| Crystal | Symmetry | System | Functional | Mean atomic volume [Å³/atom] |
|---|---|---|---|---|
| Li7TaO6 | R3 | +2.4% uniaxial strain along [0001] | PET-MAD-S 1.6+D3(BJ) (machine-learned potential) | 9.1 |
| TiMoCu2Ge4 | P4mm | - | DFT-PBEsol | 14.3 |
| FeNi5Te6 | R-3 | - | DFT-PBEsol | 17.5 |
| MgSc2Se | R-3m | - | MACE-MPA-0 (machine-learned potential) | 22.9 |